Simulation summary

Task: estimate the ωB97M-V//ωB97X-D3(BJ) result for dissociative ionization of gaseous RhOF into RhF + O⁺ + 2 e⁻ by electron impact (remark: not checked against measurements).
Answer: thermochemical threshold at 0 K 17.72 eV

Q: What does r²SCAN ΔSCF on r²SCAN+rVV10 geometries give for an O atom (bonded to C, and to Al of the surface) of intact adsorbed EtCOOH on bare α-Al2O3(0001) (coverage 0.73 per nm²) (remark: not checked against measurements; at best metastable, as a reacted form is lower)?
A: The initial-state part of the O 1s shift (relative to O bonded to C in gaseous EtCOOH) is 2.40 eV.

Q: What does ωB97M-V/SMD//B3LYP-D4 give for OH⁻ attack on a Hf(OH)3-OHf(OH)3 cluster representing HfO2 with Hf–O bond rupture in aqueous medium (1 further explicit water, etchant at 1 mol/L, hydrolysis) (remark: this method missed its lab check; the metal has fewer neighbors than in many solids, so may react far more easily than its film; the metal may hold too few waters; with so few waters the separated reactants lie too high, so the etchant seems too reactive; ωB97M-V's barriers on metals are below measured ones; forms with a further bridge, which can be much lower, were left out)?
A: The effective activation Gibbs energy at 25 °C (maximum rise above the lowest preceding minimum, reactants included) is 59.3 kJ mol⁻¹ and the log₁₀(k_TST/s⁻¹) per bond (25 °C, [etchant] = 1 M) is 2.4.

Task: estimate the HSE06 result for the hydrogen interstitial (H_i) in the vicinity of the interface between HfO2/SiO2 and Si0.75Ge0.25(001) coherently strained to silicon (6.6 Å into the Si0.75Ge0.25 from interface 4, the lower (001) face of Si0.75Ge0.25 against SiO2, bonded to 2 Si at charge +1, bonded to 1 Si at charge -1, Fermi level at the VBM of Si0.75Ge0.25, against H2 molecules) (remark: one site in one model; not checked against measurements).
Answer: E^f (q = +1) 1.07 eV, E^f (q = 0) 1.71 eV and E^f (q = -1) 2.07 eV

Q: What does r2SCAN give for an In atom (with a share of the trapped electrons; neighbours O at 2.06 and 2.15 Å; H at 1.89 Å; nearest metal In at 2.76 Å; 1.55 Å from the defect) at an O vacancy holding one H (charge -1; as H on metal; the missing O was bonded to 2 In and 2 Zn; nearest metals In at 1.5 Å, In at 2.1 Å, Zn at 2.5 Å, Zn at 2.6 Å and Ga at 3.9 Å) in amorphous InGaZnO4 of low density (5.24 g/cm³) (remark: not checked against measurements; a learned potential made the glass; metals trap two of the electrons, and in HSE06 such forms are almost never as stable as charge +1; without the cell's charged background, about 0.2 eV higher per unit of positive charge; with the core hole its sign may differ)?
A: The initial-state In 1s binding energy relative to the average for indium in the defect-free film is 0.92 eV and the initial-state In 1s core-level binding energy shift relative to the same atom in the defect-free structure is -0.20 eV.

Q: What does r²SCAN+rVV10 give for a single Ru adatom on the Mo_0.75Ga_0.25 top layer of Mo(110) (remark: the added element's arrangement is assumed)?
A: The shortest distance to an Mo atom at the transition state of the lowest-barrier hop is 2.20 angstrom, the zTS − z_top(clean) for the lowest-barrier hop is 1.54 angstrom, the Bader partial charge at the lowest-barrier hop's transition state is -0.49 e and the magnitude of the adatom's Hirshfeld magnetic moment (spin only) at the easiest hop's transition state is 0.40 μ_B.

Task: estimate the rev-vdW-DF2//r²SCAN+rVV10 result for the reaction GaCl(g) → GaCl* (adsorption of a growth species) on GaN(0001)-2×2, N adatom structure, H-covered (A = 1.05 nm² per surface cell) (remark: not checked against measurements; a bond of the slab itself opens).
Answer: adsorbate binding energy Eb (negative if bound) -1.29 eV

Q: What does r²SCAN+rVV10 give for a Pd adatom on Cu(111) (remark: this method missed its lab check on barriers)?
A: The Ea for hopping along the fast-diffusion direction is 0.045 eV.

Task: estimate the scalar-relativistic r²SCAN result for a single gas-phase pair of neutral As and In atoms (for the lowest-energy unrestricted determinant found).
Answer: net unpaired electron count at an internuclear distance of 1.5 Å 0.00, net unpaired electron count at an internuclear distance of 1.6 Å 0.00, net unpaired electron count at an internuclear distance of 1.8 Å 0.00, net unpaired electron count at an internuclear distance of 2 Å 2, net unpaired electron count at an internuclear distance of 2.2 Å 2 and net unpaired electron count at an internuclear distance of 2.4 Å 2

Task: estimate the HSE06 on r²SCAN+rVV10 geometries result for an O vacancy at the 180° domain wall on (010) in polar orthorhombic (Pca2₁) Hf0.5Zr0.5O2 (tetragonal pattern preserved, polar layers aligned, layered cation ordering along c, charge state 0, defect at (0.25, 0.25, 0.25) in the nonpolar parent cell, 4-fold coordinated O site, one defect per 53 Å² of wall area) (remark: not checked against measurements).
Answer: defect–domain-wall binding energy (positive = attractive) -0.002 eV and abs(E_domain 1 − E_domain 2) of the defect 0.023 eV

Task: estimate the optB88-vdW//rev-vdW-DF2 result for SiFI3(ads) → SiI3(ads) + F(ads) on NiSi(111) with mixed Ni/Si termination (remark: the same calculation in rev-vdW-DF2 missed its lab check; the path may rise further; only an estimate, as no saddle converged; further bonds break past the saddle).
Answer: activation energy (Ea) relative to the adsorbed reactant state 0.34 eV and apparent activation barrier, referenced to the gas-phase reactant -0.50 eV

Task: estimate the binary-encounter-Bethe (BEB) theory on Hartree-Fock orbitals with an ωB97M-V threshold result for gaseous CF3CH=CF2 (name: 1,1,3,3,3-pentafluoropropene) (remark: not checked against measurements).
Answer: total electron impact ionisation cross-section at 12 eV 0.0752 Å², total electron impact ionisation cross-section at 15 eV 0.336 Å², total electron impact ionisation cross-section at 20 eV 0.963 Å², total electron impact ionisation cross-section at 30 eV 3.49 Å², total electron impact ionisation cross-section at 50 eV 6.77 Å² and total electron impact ionisation cross-section at 70 eV 8.26 Å²

Task: estimate the transition-state theory on rev-vdW-DF2//r²SCAN+rVV10 result for the reaction [C6H6N]H* + Hf(NMe2)4 → [C6H6N]Hf(NMe2)3* + HNMe2 (Hf(NMe2)4 = tetrakis(dimethylamido)hafnium) at a full inhibitor layer of aniline (bound by aniline → aniline*; 1.8 per nm²) on clean Pt(111) (1.67 nm² surface unit cell, gas-phase pressure of 10 Pa) (remark: not checked against measurements; with estimated vibrations).
Answer: Ea(from adsorbed state, 250 °C) in the Arrhenius rate law 0.65 eV, log10[k(250 °C)/s⁻¹] for the adsorbed precursor state reacting 6.8, log10 of the backward rate constant (s⁻¹) at 250 °C 4.8, activation energy from the local Arrhenius slope for gaseous product desorption at 250 °C 0.93 eV, log10 k in s⁻¹ for the product desorption step at 250 °C 8.6 and log10 of the reaction probability at 250 °C -6.3

Task: estimate the PBEsol result for Rh3Te8 [#148] (after r2SCAN structural relaxation) (remark: without dispersion, so weakly bound layers or chains may lie too far apart).
Answer: Sharvin conductance per unit area through the (0001) plane 0.106 ×10¹⁵ S/m², Sharvin conductance per unit area through the (10-10) plane 0.232 ×10¹⁵ S/m², Sharvin conductance per unit area through the (11-20) plane 0.231 ×10¹⁵ S/m² and Sharvin conductance per unit area through the (10-11) plane 0.201 ×10¹⁵ S/m²

Q: What does LAK on r²SCAN geometries give for a Ga atom (bonded to 4 O at 1.82 to 1.95 Å) in amorphous multicomponent oxide with In, Ga and Zn cations in a mole ratio of 1:4:1 (undefected host, quenched structure no. 1) (remark: such values missed their lab check; a learned potential made the glass)?
A: The ⁷¹Ga quadrupole coupling C_Q (eQV_zz/h) is 14.3 MHz.

Q: What does rev-vdW-DF2 on r²SCAN+rVV10 geometries give for the reaction Si-C + H2 → Si-H + H-C of one molecule with one Si-C bond in amorphous SiBCN containing 8 atomic percent hydrogen (modeled as Si28B24N54C8H10) (attack on Si bonded to 3 N and 1 C, at one 1.82 Å bond chosen for a low-energy TS, the leaving C linked to 1 B and 2 Si with angles of 106° and 133° to that bond) (remark: barely checked against measurements; the glass is a bond-switching model; other bonds change too; this glass's gap and easiest reactions may be those of defects; probably about 0.2 eV too low, to judge by coupled cluster on molecules; the attacked bond doesn't fully break; counted from a lower form of the glass)?
A: The reaction barrier measured from the free molecule and the empty glass is 1.35 eV.